Computed values

Task: estimate the r²SCAN result for Li4Cd2Sn in R-3m.
Answer: shortest Li–Li distance 2.82 Å, shortest Li–Cd bond length 2.85 Å and shortest Cd–Sn bond length 2.89 Å

Task: estimate the r²SCAN result for Ca3Zn4 in Immm.
Answer: shortest Zn–Zn distance 2.50 Å and shortest Ca–Zn bond length 3.07 Å

Task: estimate the r2SCAN+U result for Rb4CuCd3F12 in I4/mmm.
Answer: shortest Cu–F bond length 1.94 Å, shortest Cd–F bond length 2.15 Å and shortest Rb–F bond length 3.06 Å

Q: What does r²SCAN give for ZrAgIn in P-6m2?
A: The shortest Ag–In bond length is 2.74 Å and the shortest Zr–Ag bond length is 3.16 Å.

Task: estimate the r²SCAN result for YRhNpO6 in P-31c.
Answer: shortest Rh–O bond length 2.03 Å, shortest Np–O bond length 2.08 Å and shortest Y–O bond length 2.28 Å

Task: estimate the r²SCAN result for Ra2CePtO6 in Fm-3m.
Answer: shortest Pt–O bond length 2.03 Å, shortest Ce–O bond length 2.23 Å and shortest Ra–O bond length 3.01 Å

Task: estimate the r²SCAN result for Ca2Ir2Sn3 in C2/m.
Answer: shortest Ir–Sn bond length 2.69 Å and shortest Ca–Ir bond length 3.00 Å

Task: estimate the r2SCAN+rVV10 result for Li3CuAt4 in I-42m.
Answer: shortest Cu–At bond length 2.70 Å and shortest Li–At bond length 2.83 Å